Computed values

r2SCAN run on ordered GaTe0.5S0.5 (P-3m1, No. 164), ordering with P-3m1 symmetry, 17% of pairs unlike (remark: doubtful: it includes the strain energy of another functional's geometry) finished: energy measured from that of the P-3m1 ordering with an unlike-pair fraction of 0% = -0.367 meV atom⁻¹
LDA run on ScTiPbN (P63mc) (remark: doubtful: it includes the strain energy of another functional's geometry) finished: energy measured from that of the P-3m1 ordering with an unlike-pair fraction of 0% = 9.730 meV atom⁻¹
vdW-DF2 run on TaPtSe4 (P-3m1, No. 164), ordering with P-3m1 symmetry, 50% of pairs unlike (remark: doubtful: it includes the strain energy of another functional's geometry) finished: energy measured from that of the P-3m1 ordering with an unlike-pair fraction of 0% = 16.96 meV atom⁻¹